- bare α-Al2O3(0001), surface Al atom (bonded to 3 O, and to Cl of the adsorbate; 0.3 Å above the adsorbate-free surface's top heavy atom) beside reacted SiMeCl3 (split into CH3Cl2Si (on Al and O) and Cl (on Al)), coverage 0.73 per nm²: PBEsol ΔSCF on r²SCAN+rVV10 geometries (remark: its lab check passed, but had no case like this; other products may be lower) Al 2p3/2 binding energy shift relative to the substrate peak 0.25 eV